Calculated properties

crystal; symmetry; case; theory; density of electronic states g(E) within roughly 0.4 eV on either side of the Fermi level [states/eV per atom]
RuGa; P4/mmm; neutral Ru-on-Ga antisite defect, biaxially strained by -1.5% in the (001) plane, cell of 32 atoms; DFT (PBEsol); 0.891